Calculated properties

PBEsol gives Al3GaSe6 (R3) an electron band mass of 0.07 m₀.
HSE06 predicts that Mo2SSe3 (P-3m1) has a theoretical direct band gap of 1.273 eV.